Nb3Ta3C2N4 in Cm | PBEsol (remark: doubtful: it includes the strain energy of another functional's geometry) | E_mix (ref. Ta3CN2 and Nb3CN2, both Amm2) -0.774 meV/atom